According to r2SCAN+rVV10, initially bare Si(111)-(2×2) adatom–rest-atom surface after adsorption of 7.8 HBr per nm² (surface area of 1.53 nm² per cell) (remark: a rebuilt layer, which a real surface needn't reach; from a provisional projection) has a H-Si ICOHP (avg.), added H attached to 1 Si of -6.06 eV and an ICOBI bond index of the H–Si bonds, averaged over added H with Si coordination number 1 of 0.92.